DFT results

Formula & Space group & Case & Method & Nearest-neighbour Ni–O distance, charge state +2 [Å] & Nickel displacement from the lattice site in the +2 charge state [Å] & Nearest-neighbour Ni–O distance, charge state 0 [Å] & Nickel displacement from the lattice site in the 0 charge state [Å] & Nearest-neighbour Ni–O distance, charge state -3 [Å] & Nickel displacement from the lattice site in the -3 charge state [Å] \\
\hline
ferroelectric NbLiO3 & R3c & Ni on the Nb site & DD-RSH-CAM & 1.82 & 0.62 & 2.03 & 0.24 & 2.04 & 0.11 \\